Simulation summary

According to r²SCAN with semicore states, an O atom (bonded to 2 In and 1 Ga at 1.82 to 2.15 Å) in InGaZnO4 in the amorphous state (undefected host, quenched structure no. 4) (remark: such values missed their lab check; a learned potential made the glass) has a quadrupole coupling C_Q of ¹⁷O of 5.01 MHz.